First-principles data

With r2SCAN+D4, we obtain for sellaite (MgF$_{2}$) (relaxed from the Pnnm structure) an energy relative to the rutile structure of 0.00 meV/atom.